- decomposition of adsorbed CC(O)O to adsorbed CO2 and adsorbed atomic carbon on the Ir(100) surface: harmonic transition-state theory on r2SCAN+rVV10//rev-vdW-DF2 (remark: the same calculation in rev-vdW-DF2 missed its lab check on barriers) base-10 logarithm of the forward reaction rate constant in s⁻¹ at 200 °C 7.4, base-10 logarithm of the forward reaction rate constant in s⁻¹ at 300 °C 8.6, base-10 logarithm of the forward reaction rate constant in s⁻¹ at 400 °C 9.4, log10 of the reverse reaction rate per site in s⁻¹ at unit coverages and 300 °C 2.4
- gas-phase dissociative electron attachment e⁻ + LaCl2(NEtMe) → LaCl2 + NEtMe⁻: CCSD(T)//ωB97X-D3(BJ) (remark: not checked against measurements) thermochemical threshold at 0 K 3.25 eV
- clean surface of Al2O3 in the amorphous phase, Cl atom (in Cl3Zr; bonded to Zr, and to Al of the surface) of reacted ZrCl4 (split into Cl3Zr (on Al and O) and Cl (on Al)), surface concentration Γ = 0.90 nm⁻²: r2SCAN+rVV10 (remark: one small patch, and a learned potential made the glass; other products may be lower) d_Cl-Zr 2.54 Å, Cl–Al(surf) bond length 2.30 Å, z − z(top heavy atom of the adsorbate-free surface) 1.9 Å
- Rh(211) surface step H2O(a) → OH(a) + H(a) (1.7 MeCp/nm² preadsorbed), slab area 1.78 × 10⁻¹⁴ cm² per cell: harmonic transition-state theory on RPBE//rev-vdW-DF2 (remark: the layer has a lower arrangement that the search missed; counts from the reactant's rearranged layer; any barrier to entering the layer is left out) log10 of the probability of reaction per impinging gas molecule at 300 °C, provided the layer does not block it -8.3